We ran r2SCAN+D3(BJ) on Sn2SSe3 (P2/m) and found that its formation energy from the elements is -0.47 eV atom⁻¹.
We ran PET-OMat-S+D3(BJ) (machine-learned potential) on an atomically thin sheet of HfPt2SSe5 (Cm, No. 8) (1 layer) and found that its formation energy from the elements is -0.59 eV atom⁻¹.
We ran PBE on Zr2TiN3 (P-3m1, No. 164) (remark: doubtful: it includes the strain energy of another functional's geometry) and found that its formation energy from the elements is -1.78 eV atom⁻¹.
When Cu3AgIn3Sn (Pmm2, No. 25) is calculated with PET-OMat-S (machine-learned potential), the formation energy from the elements is 0.03 eV atom⁻¹.